First-principles data

As on Si's site near the interface of SiO2 on Si0.75Ge0.25(001) strained to Si (1.2 Å into the amorphous SiO2 from interface 1, at a site bonded to 4 O) was studied in HISS (remark: one site in one model; includes a wider rearrangement of the stack; the same calculation in HSE06 missed its lab check), where its energy of the +1/0 transition level relative to the valence-band edge of Si0.75Ge0.25 equals 0.45 eV.